First-principles data

Q: What does r²SCAN+rVV10 give for Br1 F1 I1 Np1 [No. 160]?
A: The E_form is -2.56 eV per atom.

Q: What does r²SCAN+rVV10 give for Br8 Pu1 Rb1 Sn2 [No. 2]?
A: The E_form is -1.35 eV per atom.